Simulation summary

Q: What does r²SCAN shifted to the HSE06 gap give for Ag25Bi3O18 (space group P-3)?
A: The refractive index n (λ → ∞) is 2.74, the high-frequency dielectric constant is 7.50, the 589 nm refractive index is 2.68, the zero-frequency electronic birefringence Δn(0) is 0.141, the Δn(589 nm) is 0.236 and the direct optical absorption onset E_onset at 1 μm⁻¹ is 1.22 eV.

Q: What does r²SCAN shifted to the HSE06 gap give for La3NS3 (space group Pnma)?
A: The refractive index n (λ → ∞) is 2.51, the high-frequency dielectric constant is 6.31, the 589 nm refractive index is 2.69, the zero-frequency electronic birefringence Δn(0) is 0.016, the Δn(589 nm) is 0.023 and the direct optical absorption onset E_onset at 1 μm⁻¹ is 2.80 eV.

Q: What does r²SCAN shifted to the HSE06 gap give for Ba2SrWO6 (space group I4/m)?
A: The refractive index n (λ → ∞) is 2.03, the high-frequency dielectric constant is 4.11, the 589 nm refractive index is 2.08, the zero-frequency electronic birefringence Δn(0) is 0.017, the Δn(589 nm) is 0.017 and the Abbe number (ν_d) is 28.

Q: What does r²SCAN+U shifted to the HSE06 gap give for Cr4OF11 (space group C2, no. 5)?
A: The refractive index n (λ → ∞) is 1.76, the high-frequency dielectric constant is 3.11, the 589 nm refractive index is 1.85, the zero-frequency electronic birefringence Δn(0) is 0.324, the Δn(589 nm) is 0.471 and the direct optical absorption onset E_onset at 1 μm⁻¹ is 2.96 eV.

Task: estimate the r²SCAN shifted to the HSE06 gap result for SbO2F (space group Cc, no. 9).
Answer: refractive index n (λ → ∞) 1.85, high-frequency dielectric constant 3.41, 589 nm refractive index 1.89, zero-frequency electronic birefringence Δn(0) 0.103, Δn(589 nm) 0.113 and Abbe number (ν_d) 24

Q: What does r²SCAN shifted to the HSE06 gap give for Th3WN6 (space group Cmc21)?
A: The refractive index n (λ → ∞) is 2.60, the high-frequency dielectric constant is 6.75, the 589 nm refractive index is 2.73, the zero-frequency electronic birefringence Δn(0) is 0.050, the Δn(589 nm) is 0.057 and the Abbe number (ν_d) is 16.

Task: estimate the r²SCAN shifted to the HSE06 gap result for K2Pu3O8(TeO3)2 (space group P-1, no. 2).
Answer: refractive index n (λ → ∞) 1.99, high-frequency dielectric constant 3.97, 589 nm refractive index 2.11, zero-frequency electronic birefringence Δn(0) 0.156, Δn(589 nm) 0.245 and direct optical absorption onset E_onset at 1 μm⁻¹ 2.71 eV

Task: estimate the r²SCAN+rVV10 shifted to the HSE06 gap result for Ba3(BO3)Br3 (space group P-1, no. 2).
Answer: refractive index n (λ → ∞) 1.81, high-frequency dielectric constant 3.26, 589 nm refractive index 1.83, zero-frequency electronic birefringence Δn(0) 0.015, Δn(589 nm) 0.016 and Abbe number (ν_d) 41

Q: What does r²SCAN+rVV10 shifted to the HSE06 gap give for HfVAt6 (space group P-31m, no. 162)?
A: The refractive index n (λ → ∞) is 2.44, the high-frequency dielectric constant is 5.97, the 589 nm refractive index is 2.75, the zero-frequency electronic birefringence Δn(0) is 0.254, the Δn(589 nm) is 0.615 and the direct optical absorption onset E_onset at 1 μm⁻¹ is 2.38 eV.

Q: What does r²SCAN+U+rVV10 shifted to the HSE06 gap give for KVCl4 (space group I-4, no. 82)?
A: The refractive index n (λ → ∞) is 1.73, the high-frequency dielectric constant is 2.98, the 589 nm refractive index is 1.77, the zero-frequency electronic birefringence Δn(0) is 0.017, the Δn(589 nm) is 0.019 and the Abbe number (ν_d) is 23.

Task: estimate the r²SCAN+rVV10 shifted to the HSE06 gap result for PbAcCuS3 (space group P2_1/m, no. 11).
Answer: refractive index n (λ → ∞) 2.65, high-frequency dielectric constant 7.00, 589 nm refractive index 2.84, zero-frequency electronic birefringence Δn(0) 0.039, Δn(589 nm) 0.070 and direct optical absorption onset E_onset at 1 μm⁻¹ 2.67 eV

Q: What does r²SCAN shifted to the HSE06 gap + SOC give for SrCa2Bi2 (space group P-3m1)?
A: The refractive index n (λ → ∞) is 3.01, the high-frequency dielectric constant is 9.06, the 589 nm refractive index is 3.73, the zero-frequency electronic birefringence Δn(0) is 0.103, the Δn(589 nm) is 0.321 and the direct optical absorption onset E_onset at 1 μm⁻¹ is 1.41 eV.

Task: estimate the r²SCAN+rVV10 shifted to the HSE06 gap result for C10H18N2O8Zn (space group P2_1/c, no. 14).
Answer: refractive index n (λ → ∞) 1.64, high-frequency dielectric constant 2.70, 589 nm refractive index 1.67, zero-frequency electronic birefringence Δn(0) 0.176, Δn(589 nm) 0.198 and Abbe number (ν_d) 28

Task: estimate the r²SCAN+U shifted to the HSE06 gap result for Rb3U2O7 (space group Cmcm, no. 63).
Answer: refractive index n (λ → ∞) 1.94, high-frequency dielectric constant 3.75, 589 nm refractive index 1.99, zero-frequency electronic birefringence Δn(0) 0.026, Δn(589 nm) 0.019 and Abbe number (ν_d) 25

Q: What does r²SCAN+rVV10 shifted to the HSE06 gap give for C11H7N (space group P21)?
A: The refractive index n (λ → ∞) is 1.93, the high-frequency dielectric constant is 3.72, the 589 nm refractive index is 2.03, the zero-frequency electronic birefringence Δn(0) is 0.387, the Δn(589 nm) is 0.441 and the Abbe number (ν_d) is 11.

Task: estimate the r²SCAN+rVV10 shifted to the HSE06 gap result for FrRbNaSb (space group P-3m1, no. 164).
Answer: refractive index n (λ → ∞) 2.66, high-frequency dielectric constant 7.06, 589 nm refractive index 2.71, zero-frequency electronic birefringence Δn(0) 0.094, Δn(589 nm) 0.304 and direct optical absorption onset E_onset at 1 μm⁻¹ 1.02 eV

Q: What does r²SCAN+rVV10 shifted to the HSE06 gap give for CuAl2Cl8 (space group P21/c)?
A: The refractive index n (λ → ∞) is 1.71, the high-frequency dielectric constant is 2.92, the 589 nm refractive index is 1.75, the zero-frequency electronic birefringence Δn(0) is 0.073, the Δn(589 nm) is 0.099 and the Abbe number (ν_d) is 18.

Q: What does r²SCAN+rVV10 shifted to the HSE06 gap give for C3H9IN6O (space group P-1)?
A: The refractive index n (λ → ∞) is 1.77, the high-frequency dielectric constant is 3.14, the 589 nm refractive index is 1.81, the zero-frequency electronic birefringence Δn(0) is 0.309, the Δn(589 nm) is 0.339 and the Abbe number (ν_d) is 27.

Q: What does r²SCAN+rVV10 shifted to the HSE06 gap give for C6H8N2O4S (space group P2_1/m, no. 11)?
A: The refractive index n (λ → ∞) is 1.69, the high-frequency dielectric constant is 2.87, the 589 nm refractive index is 1.73, the zero-frequency electronic birefringence Δn(0) is 0.328, the Δn(589 nm) is 0.362 and the Abbe number (ν_d) is 31.

Task: estimate the r²SCAN+rVV10 shifted to the HSE06 gap result for K6OCl4 (space group R-3c).
Answer: refractive index n (λ → ∞) 1.57, high-frequency dielectric constant 2.46, 589 nm refractive index 1.59, zero-frequency electronic birefringence Δn(0) 0.002, Δn(589 nm) 0.002 and Abbe number (ν_d) 33

Task: estimate the r²SCAN shifted to the HSE06 gap result for Ba2Y2CuPtO8 (space group Pnma, no. 62).
Answer: refractive index n (λ → ∞) 2.16, high-frequency dielectric constant 4.65, 589 nm refractive index 2.25, zero-frequency electronic birefringence Δn(0) 0.046, Δn(589 nm) 0.065 and Abbe number (ν_d) 12

Q: What does r²SCAN shifted to the HSE06 gap give for AcCoIO6 (space group P312)?
A: The refractive index n (λ → ∞) is 1.90, the high-frequency dielectric constant is 3.61, the 589 nm refractive index is 1.94, the zero-frequency electronic birefringence Δn(0) is 0.070, the Δn(589 nm) is 0.096 and the Abbe number (ν_d) is 23.

Task: estimate the r²SCAN+rVV10 shifted to the HSE06 gap result for C19H13ClO2 (space group P2_1, no. 4).
Answer: refractive index n (λ → ∞) 1.90, high-frequency dielectric constant 3.60, 589 nm refractive index 1.99, zero-frequency electronic birefringence Δn(0) 0.249, Δn(589 nm) 0.290 and Abbe number (ν_d) 12

Q: What does r²SCAN+rVV10 shifted to the HSE06 gap give for C10H9ClO3 (space group P-1, no. 2)?
A: The refractive index n (λ → ∞) is 1.87, the high-frequency dielectric constant is 3.49, the 589 nm refractive index is 1.99, the zero-frequency electronic birefringence Δn(0) is 0.579, the Δn(589 nm) is 0.790 and the direct optical absorption onset E_onset at 1 μm⁻¹ is 3.06 eV.